DFT results

monoclinic HfO2, S–H defect pair (S_O–H_i), O site in a shell of 3 Hf, mean radius 2.08 Å, charge states +1 and 0 with net moments of 0 μB and 1 μB respectively / DD-r2SCAN (remark: one charge is never the lowest (negative U); such values missed their lab check) / E_rel (q = +1, from the q = 0 geometry): 1.08 eV / Huang–Rhys factor for lattice relaxation after the charge-state change 0 → +1, evaluated in charge state +1: 29 / effective vibrational energy ħΩ of the charge +1 state along the +1/0 configuration coordinate: 31 meV / effective vibrational energy ħΩ of the charge 0 state along the +1/0 configuration coordinate: 28 meV